Computed values

At the HSE level, N_O–Na_Zn in zincite (ZnO) (charge -1, spin 1/2, about C3v symmetry, nucleus: Na with 3 O at 2.16 to 2.17 Å and 1 N at 2.30 Å, part of the defect, 2.3 Å from the atom with the most spin) (remark: the isotropic part lacks core polarization) shows a principal ²³Na hyperfine value (smallest in size) of 29.7 MHz, a principal ²³Na hyperfine value (middle in size) of 29.7 MHz and a principal ²³Na hyperfine value (largest in size) of 56.8 MHz.
At the HSE level, N_O–Na_Mg in MgO (Fm3̄m, no. 225) (charge 0, spin 1, about C2v symmetry, nucleus: Na with 5 O at 2.15 to 2.22 Å and 1 N at 2.24 Å, part of the defect, 2.24 Å from the atom with the most spin) (remark: the isotropic part lacks core polarization) shows a principal ²³Na hyperfine value (smallest in size) of -2.76 MHz, a principal ²³Na hyperfine value (middle in size) of -2.81 MHz and a principal ²³Na hyperfine value (largest in size) of 11.2 MHz.